DFT results

Task: estimate the r²SCAN result for an O atom (neighbours Ga at 1.89 Å (which has 4 O), Ga at 1.92 Å (4 O), In at 2.20 Å (5 O), Zn at 2.20 Å (5 O); 2.54 Å from the defect) at an O vacancy (charge +2; the missing O was bonded to 3 In and 1 Ga; nearest metals Ga at 2.2 Å, In at 2.2 Å, In at 2.3 Å, In at 2.6 Å and Ga at 3.4 Å) in InGaZnO₄ (amorphous) (remark: such values missed their lab check; a learned potential made the glass).
Answer: oxygen-17 quadrupolar coupling C_Q 1.89 MHz and quadrupolar asymmetry parameter ηQ 0.55